Simulation summary

double perovskite IrCaBa2O6
functional: PBE
remark: not the ground state
largest spin moment on one atom: 1.130 μB

Cu3PdMn2O6 (C2, no. 5)
functional: r²SCAN
largest spin moment on one atom: 3.750 μB

V3MnLi2O8 (R3m, no. 160), optimized at 2 GPa from an initial R3m cell
functional: LAK
largest spin moment on one atom: 4.261 μB

Sn9Ga4Mn4Ca7 (P4/m, no. 83)
functional: PBE
largest spin moment on one atom: 2.960 μB

FeYO3 (P63/mmc, no. 194), (0001) in-plane biaxial strain of +3%
functional: r²SCAN
remark: not the ground state
largest spin moment on one atom: 4.102 μB
energy relative to the unstrained cell: 12.63 meV/atom
mean in-plane stress, positive in tension: 5.135 GPa

WVZr2Se8, 2D sheet
functional: PBEsol
remark: not the ground state; doubtful
largest spin moment on one atom: 1.166 μB

NbTiHf2O8 (P1, no. 1)
functional: PBEsol
largest spin moment on one atom: 0.497 μB

VFeBa2O6 (Pmm2, no. 25)
functional: HSE06
largest spin moment on one atom: 3.901 μB

B2 NiAl (Pm-3m), on the lattice of RuAl
functional: LDA
largest spin moment on one atom: 0.000 μB
Poisson's ratio (Hill average): 0.273
longitudinal speed of sound in a polycrystal: 5.581 km/s
transverse speed of sound in a polycrystal: 3.118 km/s
elastic Debye temperature: 440.7 K
experiment: unstrained NiAl (Pm-3m): Poisson's ratio 0.313 (298 K)

cubic perovskite NiKF3, +1.5% biaxial (001) strain at constant perpendicular cell length
functional: PBEsol+U
remark: not the ground state
largest spin moment on one atom: 1.804 μB
energy relative to the unstrained cell: 4.045 meV/atom
mean in-plane stress, positive in tension: 3.121 GPa
experiment: unstrained NiKF3 (cubic, Pm-3m): ordered moment 2.2 μB (for Ni, 4.2 K)

Sn2NiMn3O8 (Imma, no. 74)
functional: r²SCAN
largest spin moment on one atom: 4.500 μB

KRbMn2F6 (Fm-3m), +2.25% biaxial strain in the (001) plane
functional: PBEsol
remark: doubtful: the result may have an error that comes from the set-up or the analysis
largest spin moment on one atom: 4.124 μB